DFT results

diamond-structure Ge (Fd-3m) in which V replaces 0.781% of the atoms (N_V = 3.4×10²⁰ cm⁻³), non-SOC calculation, ordered array of neutral impurities, host at its undoped r2SCAN lattice constants, conduction band edge defined at L
functional: LAK on r2SCAN geometries
remark: the same calculation in HSE06 missed its lab check
Burstein–Moss shift of the undoped host at the same hole concentration in the rigid-band approximation: 0.406 eV
rigid-band optical mass of the undoped host at the same hole density: 0.279 mₑ
unscreened intraband plasma energy ħω_p of the dopant-free host with the Fermi level rigidly shifted to the same hole density: 1.30 eV

crystalline GaAlAs₂ (P-4m2) with 6.8×10²⁰ cm⁻³ of C impurities at 3.12% As-site occupancy, atomically ordered alloy, neutral dopants on a regular lattice, r2SCAN cell of the dopant-free crystal, SOC off
functional: HSE06 on r2SCAN geometries
remark: this method missed its lab check
Burstein–Moss shift of the undoped host at the same hole concentration in the rigid-band approximation: 0.254 eV
rigid-band optical mass of the undoped host at the same hole density: 0.470 mₑ
unscreened intraband plasma energy ħω_p of the dopant-free host with the Fermi level rigidly shifted to the same hole density: 1.42 eV

diamond-structure Ge (Fd-3m) in which V replaces 1.56% of the atoms (N_V = 6.8×10²⁰ cm⁻³), non-SOC calculation, ordered array of neutral impurities, host at its undoped r2SCAN lattice constants, conduction band edge defined at L
functional: r²SCAN
remark: the same calculation in HSE06 missed its lab check
doping-induced increase in optical bandgap: 0.668 eV
optical (conductivity) effective mass of holes: 0.366 mₑ
plasma energy Ep without background dielectric screening: 1.60 eV

MgZnO₂ (space group 26, Pmc2₁) with an Nb concentration of 6.6×10²⁰ cm⁻³ on Mg sites (3.12% of them), atomically ordered alloy, neutral dopants on a regular lattice, r2SCAN cell of the dopant-free crystal, SOC off
functional: TASK on r2SCAN geometries
remark: the same calculation in HSE06 missed its lab check
increase in the optical gap ΔEg,opt (undoped host, rigid bands, equal electron density): 0.695 eV
optical effective mass m*_opt from rigidly filling the undoped host's conduction band with as many electrons: 0.459 mₑ
unscreened intraband plasma energy ħω_p of the dopant-free host with the Fermi level rigidly shifted to the same electron density: 1.41 eV